First-principles data

MACE-MPA-0 (machine-learned potential) gives RbK2ReO4 [I-4] a bulk modulus B0 of 28 GPa.
r2SCAN gives a (100) film of BaCdBiF (about 9 Å thick (on the ordered crystal's own axes)) an ionization potential (IP) of 2.94 eV.
PBEsol gives the point defect Ge_Ga in AgCd2GaTe4 [I-42m] (1 in 4) a substitution energy E_sub of 1.19 eV.
PBEsol predicts that a (11-20)-oriented film of Zr4GeC2As (about 8 Å thick) has a vacuum work function of 3.57 eV.
PBEsol gives the point defect Bi_Sb in Cu5Sb [C2/m] (1 in 6) a mean density of states in a window of roughly ±0.4 eV centred on EF of 0.287 states/eV per atom.
r2SCAN predicts that the point defect V_N^0 (site 1 of 2) in ScInAlN3 [C2/c] (36-atom cell, from the pure elements) has an energy of formation of 3.45 eV.
r2SCAN gives La3Bi7 [Cmmm] a theoretical energy band gap of 0.00 eV.
PBEsol predicts that Y4AsTe3 [I4/mmm] (remark: without LO-TO splitting) has a top zone-centre optical mode of 219 cm^-1.
PBE0 predicts that the point defect Se_O (site 3 of 5) in weberite-type Gd3TaO7 [C222_1] (1 in 28) has a theoretical largest energy gap near the Fermi level of 4.505 eV, a theoretical E_LUMO − E_HOMO of 4.505 eV, a net spin magnetic moment per cell of 84 μB and a largest single-site spin moment (m_max) of 6.934 μB.
PBEsol predicts that the point defect Sb_Sn in a sheet of HfSnPtSe6 (1 in 4) (remark: doubtful) has a net spin magnetic moment per cell of 0.499 μB and a largest single-site spin moment (m_max) of 0.050 μB.
HSE06 gives the (0 1 0) facet of ScHf2NiCu2Al3 [Amm2] (5.6 Å film) a mean density of states in a window of roughly ±0.2 eV centred on EF of 0.593 states/eV per atom.
r2SCAN predicts that Ta4V2MnCo5 [Amm2] has an E_f of -0.19 eV per atom.
r2SCAN+D3(BJ) predicts that the point defect V_N^0 (7-fold site) in Zr2TiNbN4 [P-6m2] (72-atom cell) has a mean density of states in a window of roughly ±0.4 eV centred on EF of 0.343 states/eV per atom.
PBEsol predicts that the (11-20) facet of UPt [R-3m] (7.1 Å film) has an average distance from each atom to its closest neighbor of 2.745 Å, a film thickness t from the outermost nuclear positions of 5.664 Å and a shortest interatomic contact of 2.646 Å.
DD-PBE0 gives the point defect In_Ge (site 1 of 2) in ordered Sn0.0625Ge0.125Si0.8125 [P-42m] (1 in 4) a theoretical E_LUMO − E_HOMO of 0.000 eV.
BLYP predicts that the point defect Cl_Se in Cu2CdSnS2Se2 [Fmm2] (1 in 8) (remark: doubtful: it includes the strain energy of another functional's geometry) has a substitution energy E_sub of -0.01 eV.
PET-OMAD-S (machine-learned potential) predicts that ordered BaTe0.75Se0.25 [Im-3m] (remark: doubtful: the cell and its end members may not have kept one structure) has a ΔH_mix relative to BaTe (Pm-3m) and BaSe (Pm-3m) of 22.45 meV atom⁻¹.
HSE06 gives the (1 0 0) facet of SrCuZnGe2 [P4/nmm] (4.3 Å film) a theoretical energy band gap of 0.00 eV.
PBEsol gives the point defect Sc_Rh^0 in ScRhNi4 [F-43m] (24-atom cell) a mean density of states in a window of roughly ±0.4 eV centred on EF of 1.274 states/eV per atom, a net spin magnetic moment per cell of 0.000 μB and a largest single-site spin moment (m_max) of 0.000 μB.
PBEsol gives Pd6BBi2 [Fm-3m] an E_f of -0.26 eV per atom.
PET-MAD-S 1.6 (machine-learned potential) gives the point defect Si_Sb in Y2Sb [I4/mmm] (1 in 10) a substitution energy E_sub of 0.98 eV.
r2SCAN+D4 predicts that the point defect V_Rb^0 (next to 4 Cu, 4 S and 1 Te) in ordered RbCuS0.5Te0.5 [Amm2] (36-atom cell) has a net spin magnetic moment per cell of 1 μB and a largest single-site spin moment (m_max) of 0.069 μB.
r2SCAN+rVV10 predicts that Hf2Au3Cu [P4mm] has an E_f of -0.48 eV per atom.
r2SCAN+SOC predicts that the point defect Y_Zr in ZrIr2In [P4/mmm] (1 in 8) (remark: doubtful: it includes the strain energy of another functional's geometry) has a substitution energy E_sub of -0.06 eV.
PBEsol predicts that the point defect V_Ga^0 (next to 6 Ga and 6 Ti) in TiNbGaC [P-6m2] (32-atom cell) has a mean density of states in a window of roughly ±0.4 eV centred on EF of 0.415 states/eV per atom.
r2SCAN gives N substituting for B in YB6 [Pm-3m] (1 in 48) a mean density of states in a window of roughly ±0.4 eV centred on EF of 0.135 states/eV per atom.
r2SCAN predicts that the point defect Bi_Sn (4-fold site) in CaSn2S4 [Ama2] (6.25% Bi) has a unit cell dimension a of 9.483 Å, a b lattice parameter of 10.03 Å, a unit cell dimension c of 7.688 Å, an average distance from the impurity site to the 4 nearest atoms of 2.685 Å and a per-atom volume change ΔV/V0 of 2.656 %.
HSE06 predicts that CoNiW2P4 [P-3m1] has a mean density of states in a window of roughly ±0.4 eV centred on EF of 0.226 states/eV per atom.
HISS gives the (1 0 0) facet of LaTi2Ga4 [I4/mmm] (3.4 Å film) a vacuum work function of 4.54 eV.
r2SCAN+D3(BJ) predicts that the point defect Li_Mg in MgVI4 [R-3m] (1 in 4) has a substitution energy E_sub of 1.19 eV.
BEEF-vdW gives a neutral Sc vacancy (next to 1 Co, 4 Pd, 6 Sc and 3 Zn) in Sc4CoPd2Zn [R-3m] (32-atom cell, from the pure elements) (remark: doubtful: it includes the strain energy of another functional's geometry) an energy of formation of 2.05 eV.
HSE06 gives the point defect Al_Ge in BeHgGeSe4 [I-4] (1 in 5) a theoretical largest energy gap near the Fermi level of 1.758 eV and a theoretical E_LUMO − E_HOMO of 0.000 eV.